DFT results

r2SCAN gives In substituting for Ge (site 2 of 2) in SiGe2N4 (space group P21/m) (1 in 8) (remark: doubtful: the moment doesn't fit the electron count, so bands are partly filled on this k-mesh) a net spin magnetisation per cell of 0.853 μ_B and a maximum atom-resolved spin moment of 0.221 μ_B.
PBEsol gives monoclinic Sr$_6$S$_5$Se (space group No. 12) (remark: without LO-TO splitting) a highest optical phonon frequency at Γ of 237 1/cm.